Calculated properties

r2SCAN ΔSCF on r2SCAN+rVV10 geometries predicts that a surface Ti atom (bonded to 5 O, and to O of the adsorbate; 1.5 Å below the adsorbate-free surface's top heavy atom) beside the adsorbed product of the step O-Ti(OEt)3* + H2O → O-Ti(OH)(OEt)2* + EtOH (earlier: Ti(OEt)4 monomer binds at O-H and loses OEt as EtOH) on hydroxylated anatase TiO2(001), with 4.7 terminal OH per nm² (coverage 0.78 per nm²) (remark: its lab check passed, but had no case like this; the real surface's full reconstruction is left out; the product may have lower forms; less sure for a transition metal in a compound) has a core-level Ti 2p3/2 binding-energy shift (relative to the substrate's own line) of -0.14 eV, an initial-state part of the Ti 2p3/2 shift (relative to the substrate's own line) of -0.21 eV and a final-state (screening) part of the Ti 2p3/2 shift (relative to the substrate's own line) of 0.07 eV.
PBEsol ΔSCF on r2SCAN+rVV10 geometries predicts that a surface Ti atom (bonded to 5 N, and to Cl of the adsorbate; 0.1 Å below the adsorbate-free surface's top heavy atom; one of 2 alike) beside intact adsorbed AlMeCl2 on bare (100) face of TiN (at a coverage of 0.86/nm²) (remark: its lab check passed, but had no case like this) has a core-level Ti 2p3/2 binding-energy shift (relative to the substrate's own line) of 0.05 eV.